{"formula": "MgCoF6", "sg": "R-3", "xc": "r2SCAN+U", "effective mass of electrons along the crystallographic c axis [m0]": 39}
{"formula": "LiMnScCl₆ (lithium manganese scandium chloride)", "sg": "P3̄1c, #163", "xc": "r2SCAN+U", "m_n* parallel to the (001) plane [m0]": 3.8, "effective mass of electrons along the crystallographic c axis [m0]": 17}
{"formula": "AlMo₄S₈ (aluminum molybdenum sulfide)", "sg": "R3m, #160", "xc": "r²SCAN", "m_n* parallel to the (001) plane [m0]": 13, "effective mass of electrons along the crystallographic c axis [m0]": 8.0}
{"formula": "Fe2TiO5", "sg": "C2/c", "xc": "r2SCAN+U", "electron mass in a direction 34° away from the perpendicular to the b–c plane [m0]": 2.3, "electron m* at 34° relative to the c axis [m0]": 4.0, "conduction-band effective mass along b [m0]": 12}
{"formula": "Ca₂CdCl₆ (calcium cadmium chloride)", "sg": "C2/m, #12", "xc": "r2SCAN+rVV10", "conduction-band effective mass along b [m0]": 0.44, "effective electron mass at 2° to the [101] direction [m0]": 0.60, "effective electron mass at 24° to the [101̄] direction [m0]": 0.66}
{"formula": "SrCaMgSbP", "sg": "Cmc2₁, #36", "xc": "r2SCAN+rVV10", "m_e* along a [m0]": 0.17, "effective mass of electrons along the crystallographic c axis [m0]": 1.0, "conduction-band effective mass along b [m0]": 1.2}
{"formula": "Li₃Y₃SnS₈ (lithium yttrium tin sulfide)", "sg": "R3̄m, #166", "xc": "r²SCAN", "m_n* parallel to the (001) plane [m0]": 0.27, "effective mass of electrons along the crystallographic c axis [m0]": 0.72}
{"formula": "Ba₂SiSe₂S₂", "sg": "P2₁/m, #11", "xc": "r2SCAN+rVV10", "conduction-band effective mass along b [m0]": 0.51, "effective mass of electrons at an angle of 17° to the normal of the ab plane [m0]": 0.65, "electron effective mass in a direction tilted 17 degrees from the a axis [m0]": 0.85}